Computed values

Q: What does r²SCAN+rVV10 give for the etch step (*Ge)2(*GeI)GeI → the surface without it + GeI2(g) (GeI2 leaving, with its neighbour's I; once the site has reacted with 1 I2) on adsorbate-free Ge(100)-p(2×2), buckled dimers (1.28 nm² surface cell) (remark: this method missed its lab check on barriers; a structure isn't fully relaxed; for the first to leave a perfect terrace; the products lie above the transition state; the saddle covers only part of the step)?
A: The barrier height is 1.62 eV.

Task: estimate the rev-vdW-DF2//r²SCAN+rVV10 result for the etch step (*O)SiF3 + NF3(g) → *ONF2 + SiF4(g) (NF3 breaking the last Si-O back bond; once the site has reacted with 1 HF) on a-SiO2 (4.1 F/nm²) (four-coordinate Si site, Si-F = 1.56/1.57/1.57 Å and Si-O = 1.61 Å in the initial state, 1.61 Å bond dissociates, 1.45 nm² periodic cell) (remark: r2SCAN+rVV10 missed its lab check on barriers; a lower path may exist; one patch of a glass that a learned potential made; one site of one small amorphous model; the surface is metastable, as it has a lower form).
Answer: E(TS) − E(adsorbed reactants) 1.81 eV, transition-state energy relative to the separated reactants 1.67 eV, transition-state energy relative to the adsorbed products 2.09 eV and overall Ea (max. rise from any state to a later one, incl. desorption) 1.81 eV